DFT results

We ran r2SCAN+rVV10 on ZrSiO (P4/nmm, tetragonal) (remark: doubtful: it includes the strain energy of another functional's geometry) and found that its formation enthalpy is -2.03 eV atom⁻¹.
We ran MACE-MPA-0 (machine-learned potential) on Hf3NbO8 (Pmm2, orthorhombic) and found that its formation enthalpy is -3.40 eV atom⁻¹.
We ran DFT (LDA) on TaNbO5 (I4mm, tetragonal) and found that its formation enthalpy is -2.93 eV atom⁻¹.
We ran DFT (LDA) on BaMnS3 (P63/mmc) (remark: doubtful: it includes the strain energy of another functional's geometry) and found that its formation enthalpy is -1.30 eV atom⁻¹.
When Ge3Sn3N8 (Pm) is calculated with MACE-MPA-0 (machine-learned potential), the formation enthalpy is 0.13 eV atom⁻¹.
We ran PET-OMAD-S (machine-learned potential) on PbSi5N8 (F-43m) and found that its formation enthalpy is -0.70 eV atom⁻¹.
When CaMgCoF6 (P-31c) is calculated with PBE+U, the formation enthalpy is -3.49 eV atom⁻¹.
When ordered Sn0.5Si1.5GeC (Pmm2, orthorhombic) is calculated with PET-OMAD-S (machine-learned potential) (remark: doubtful: it relaxed to a cell whose proportions differ from the given one's by over 8%), the formation enthalpy is 0.36 eV atom⁻¹.
We ran DFT-PBE on HoMn16Co12 (I-43m) and found that its formation enthalpy is 0.10 eV atom⁻¹.
We ran DFT-PBE on YAlN2 (R3m) and found that its formation enthalpy is -1.21 eV atom⁻¹.
When IrPt2NiSi2 (R-3m, rhombohedral) is calculated with DFT (LDA), the formation enthalpy is -0.15 eV atom⁻¹.
We ran SevenNet-0 (machine-learned potential) on Mg2Zn3O5 (Imm2) and found that its formation enthalpy is -1.94 eV atom⁻¹.
We ran PBE+D2 on Ca2H2ClBr (P4mm, tetragonal) (remark: doubtful: it includes the strain energy of another functional's geometry) and found that its formation enthalpy is -1.58 eV atom⁻¹.
We ran SevenNet-0 (machine-learned potential) on CuZnNI (R3m, rhombohedral) and found that its formation enthalpy is 0.34 eV atom⁻¹.
We ran PW91 on ScMn5Sn2C2 (I4/mmm) (remark: doubtful: it includes the strain energy of another functional's geometry) and found that its formation enthalpy is -0.11 eV atom⁻¹.
We ran RPBE on KVH3 (Pm-3m) (remark: doubtful: it includes the strain energy of another functional's geometry) and found that its formation enthalpy is -0.02 eV atom⁻¹.